r²SCAN+D3(BJ)-ATM+SOC gives CsLiAgCl2I [P21] (remark: doubtful: it includes the strain energy of another functional's geometry) a mixing enthalpy with respect to P21/m CsLi2Cl2I and P21/m CsAg2Cl2I of 13.89 meV atom⁻¹.